Calculated properties

Calculations on the (0 0 1) surface of K2CdSnS4 (I-42m) (13.4 Å slab) with HSE06 hybrid DFT yield a surface energy of 0.7 J/m². With DFT (PBEsol), we obtain for the (100) surface of YTe2 (P4/nmm) (19.7 Å film) a surface energy of 0.5 J/m².